Simulation summary

At the r2SCANh level, BeCdSi2As4 [I-4] shows a calculated minimum direct band gap of 1.97 eV, a calculated Eg (with SOC) of 1.83 eV, a mass per unit volume of 4.66 g/cm3 and a formation energy with respect to competing phases of 44 meV atom⁻¹.